DFT results

* monolayer WSi$_{2}$N$_{4}$/Rh (100): r²SCAN+rVV10 unrelaxed W$_{sep}$ 0.593 J/m², interface distance d 2.77 Å, contact work function 5.20 eV, sheet-induced vacuum level shift -1.31 eV